Simulation summary

[HSE06] trigonal NbMo2CrN4 (space group P3m1), nitrogen-site fluorine (next to 6 Mo), 1 in 16 (remark: doubtful: the cells may differ in a second way, such as a distortion that only some of them made, so their differences needn't come from the stated change): near-Fermi-level density of states (DOS, window half-width ≈ 0.4 eV) = 0.372 states/eV per atom